{"formula": "perovskite SrTiO3 with 4 Ca for Sr in 8 formula units", "case": "one quasi-random cell, (111) film at +2% biaxial strain, space group P1", "xc": "r2SCAN+rVV10", "remark": "not checked against measurements", "effective co-ordination number of calcium": 8, "maximum calcium offset with respect to its site in the ideal structure [Å]": 0.53, "mean titanium–ligand distance [Å]": 1.943, "shortest Ti bond length [Å]": 1.808, "effective co-ordination number of titanium": 5.4, "maximum titanium offset with respect to its site in the ideal structure [Å]": 0.23}
{"formula": "tetragonal (P42/nmc) HfO2 with Ca on 3.12% of the cation sites and W on 3.12% of the cation sites", "case": "stress-free, one quasi-random Hf30CaWO64 cell", "xc": "r2SCAN+rVV10", "ECN(Ca)": 7.6, "mean Ca bond length [Å]": 2.338, "ECN(Hf)": 6.6, "mean Hf bond length [Å]": 2.135, "ECN(W)": 4.4, "mean W bond length [Å]": 1.847}